Calculated properties

1. LiBaBiSe<sub>3</sub> (lithium barium bismuth selenide) (P2<sub>1</sub>/m): r2SCAN+rVV10 electron DOS effective mass 0.95 mₑ, effective DOS N<sub>c</sub> (T = 300 K) 2.3e+19 cm^-3, energy offset of the second conduction band from the first 0.39 eV, hole effective mass m<sub>h</sub>* 1.6 mₑ, m<sub>dh</sub>* 3.4 mₑ, effective valence band density of states (300 K) 1.6e+20 cm^-3
2. BaNiPdO<sub>4</sub> (barium nickel palladium oxide) (Imma): r2SCAN+U electron DOS effective mass 2.4 mₑ, effective DOS N<sub>c</sub> (T = 300 K) 9.1e+19 cm^-3, energy separation to the next conduction band of the same spin 0.06 eV, energy separation to the opposite-spin conduction band minimum 0.05 eV, hole effective mass m<sub>h</sub>* 1.6 mₑ, m<sub>dh</sub>* 1.2 mₑ
3. Ag(HF<sub>2</sub>)F<sub>2</sub> (Cmcm): r2SCAN+rVV10 electron DOS effective mass 16 mₑ, effective DOS N<sub>c</sub> (T = 300 K) 1.5e+21 cm^-3, energy offset of the second conduction band from the first 0.00 eV, hole effective mass m<sub>h</sub>* 3.3 mₑ, m<sub>dh</sub>* 12 mₑ, effective valence band density of states (300 K) 1e+21 cm^-3
4. Na3BaSr2BiAs2 (Amm2): r2SCAN+rVV10 electron DOS effective mass 0.17 mₑ, effective DOS N<sub>c</sub> (T = 300 K) 1.8e+18 cm^-3, energy offset of the second conduction band from the first 0.19 eV, hole effective mass m<sub>h</sub>* 0.54 mₑ, m<sub>dh</sub>* 0.90 mₑ, effective valence band density of states (300 K) 2.1e+19 cm^-3
5. AgNi<sub>2</sub>F<sub>6</sub> (silver nickel fluoride) (P4<sub>2</sub>/mnm): r2SCAN+U electron DOS effective mass 4.0 mₑ, effective DOS N<sub>c</sub> (T = 300 K) 2e+20 cm^-3, energy separation to the next conduction band of the same spin 3.75 eV, hole effective mass m<sub>h</sub>* 48 mₑ, m<sub>dh</sub>* 22 mₑ, effective valence band density of states (300 K) 2.6e+21 cm^-3
6. C23H16O (P-1): r2SCAN+rVV10 electron DOS effective mass 14 mₑ, effective DOS N<sub>c</sub> (T = 300 K) 1.2e+21 cm^-3, energy offset of the second conduction band from the first 0.10 eV, hole effective mass m<sub>h</sub>* 11 mₑ, m<sub>dh</sub>* 8.3 mₑ, effective valence band density of states (300 K) 6e+20 cm^-3
7. RbAgFeBr<sub>5</sub> (rubidium silver iron bromide) (C2/c): r2SCAN+U+rVV10 electron DOS effective mass 11 mₑ, effective DOS N<sub>c</sub> (T = 300 K) 8.7e+20 cm^-3, energy separation to the next conduction band of the same spin 0.00 eV, hole effective mass m<sub>h</sub>* 2.8 mₑ, m<sub>dh</sub>* 4.6 mₑ, effective valence band density of states (300 K) 2.5e+20 cm^-3
8. BaFe<sub>2</sub>(PO<sub>4</sub>)<sub>2</sub> (P3<sub>1</sub>21): r2SCAN+U electron DOS effective mass 0.86 mₑ, effective DOS N<sub>c</sub> (T = 300 K) 2e+19 cm^-3, energy separation to the next conduction band of the same spin 0.05 eV, m<sub>dh</sub>* 33 mₑ, effective valence band density of states (300 K) 4.8e+21 cm^-3, splitting between the top valence band and the next same-spin band 0.00 eV
9. Cs2RbOCl (Cmcm): r2SCAN+rVV10 electron DOS effective mass 0.43 mₑ, effective DOS N<sub>c</sub> (T = 300 K) 7.1e+18 cm^-3, energy offset of the second conduction band from the first 0.91 eV, hole effective mass m<sub>h</sub>* 5.2 mₑ, m<sub>dh</sub>* 8.1 mₑ, effective valence band density of states (300 K) 5.8e+20 cm^-3
10. Sr7CaRh2O12 (R32): r2SCAN meta-GGA electron DOS effective mass 5.6 mₑ, effective DOS N<sub>c</sub> (T = 300 K) 3.4e+20 cm^-3, energy separation to the next conduction band of the same spin 0.00 eV, energy separation to the opposite-spin conduction band minimum 2.29 eV, hole effective mass m<sub>h</sub>* 2.8 mₑ, m<sub>dh</sub>* 3.7 mₑ
11. K<sub>3</sub>ReCl<sub>2</sub>F<sub>6</sub> (C2/m): r2SCAN meta-GGA electron DOS effective mass 26 mₑ, effective DOS N<sub>c</sub> (T = 300 K) 3.3e+21 cm^-3, energy separation to the next conduction band of the same spin 4.33 eV, energy separation to the opposite-spin conduction band minimum 0.83 eV, hole effective mass m<sub>h</sub>* 31 mₑ, m<sub>dh</sub>* 14 mₑ
12. TlHgBrF<sub>2</sub> (P2<sub>1</sub>/m): r2SCAN+rVV10 electron DOS effective mass 0.59 mₑ, effective DOS N<sub>c</sub> (T = 300 K) 1.1e+19 cm^-3, energy offset of the second conduction band from the first 1.06 eV, hole effective mass m<sub>h</sub>* 2.0 mₑ, m<sub>dh</sub>* 4.3 mₑ, effective valence band density of states (300 K) 2.2e+20 cm^-3